## PbTiO₃ perovskite, (111) film, 0% epitaxial strain, Cm phase
DFT (LDA) results
remark: not checked against measurements
elastic strain energy relative to the stress-free state: 12.3 meV per formula unit
avg. in-plane stress (tensile +, compressive −): 1.2 GPa